Calculated properties

With PBEsol, we obtain for Ga4NP3 (#156) (ε_[1-100] = +2%, uniaxial) a reflectance at 589 nm of 31.28 %, a refractive index at 589 nm of 3.520, an extinction coefficient at 589 nm of 0.244, a refractive index at 193 nm of 1.476 and an extinction coefficient at 193 nm of 2.783.
With SCAN, we obtain for PdNi3Ge2 (#99) a reflectance at 589 nm of 53.98 %, a refractive index at 589 nm of 3.070, an extinction coefficient at 589 nm of 3.181, a refractive index at 193 nm of 1.519 and an extinction coefficient at 193 nm of 1.916.
Calculations on RePd6Au2 (#12) with r2SCAN yield a reflectance at 589 nm of 68.89 %, a refractive index at 589 nm of 2.883, an extinction coefficient at 589 nm of 4.689, a refractive index at 193 nm of 1.088 and an extinction coefficient at 193 nm of 1.715.
Calculations on ordered Ge1.5Si1.5C (#25) with LDA yield a reflectance at 589 nm of 36.90 %, a refractive index at 589 nm of 4.038, an extinction coefficient at 589 nm of 0.465, a refractive index at 193 nm of 1.316 and an extinction coefficient at 193 nm of 2.840.
Calculations on Sc2Cu2Al (#127) with PBEsol yield a reflectance at 589 nm of 59.81 %, a refractive index at 589 nm of 2.664, an extinction coefficient at 589 nm of 3.618, a refractive index at 193 nm of 1.480 and an extinction coefficient at 193 nm of 2.126.
Calculations on Ti4TaGe5 (#123) with PBEsol yield a reflectance at 589 nm of 65.20 %, a refractive index at 589 nm of 2.523, an extinction coefficient at 589 nm of 4.073 and an extinction coefficient at 193 nm of 2.842.
With PBEsol, we obtain for Hf2B3 (#63) a reflectance at 589 nm of 46.82 %, a refractive index at 589 nm of 3.449 and a refractive index at 193 nm of 2.055.
With r2SCAN, we obtain for TiCoPtAl (F-43m) a reflectance at 589 nm of 50.16 %, a refractive index at 589 nm of 4.965, an extinction coefficient at 589 nm of 2.065, a refractive index at 193 nm of 2.100 and an extinction coefficient at 193 nm of 2.564.
Calculations on SnCd3SSe3 (#107) (in the unit cell of SnGe3SSe3) with r2SCAN yield a reflectance at 589 nm of 37.72 %, a refractive index at 589 nm of 3.407, an extinction coefficient at 589 nm of 1.569, a refractive index at 193 nm of 1.340 and an extinction coefficient at 193 nm of 1.782.
With PBEsol, we obtain for Ba3Mg3CdAu4 (#8) a reflectance at 589 nm of 64.70 %, a refractive index at 589 nm of 1.689, an extinction coefficient at 589 nm of 3.451, a refractive index at 193 nm of 0.797 and an extinction coefficient at 193 nm of 1.358.
With r²SCAN+rVV10, we obtain for D022 VAl3 ([100]–[001] shear strain: +3.6%) a reflectance at 589 nm of 53.83 %, a refractive index at 589 nm of 5.272, an extinction coefficient at 589 nm of 2.517, a refractive index at 193 nm of 1.101 and an extinction coefficient at 193 nm of 3.292.
With PBEsol, we obtain for W3Pb (Pm-3n) (+1.5% biaxial strain in the (111) plane, other dimensions held) a reflectance at 589 nm of 57.07 %, a refractive index at 589 nm of 4.694, an extinction coefficient at 589 nm of 3.363, a refractive index at 193 nm of 2.158 and an extinction coefficient at 193 nm of 2.676.